Simulation summary

Q: What does optPBE-vdW give for the (101) surface of MoPt5Cu4 (P4/mmm) (10.9 Å film)?
A: The calculated band gap E_g is 0.00 eV.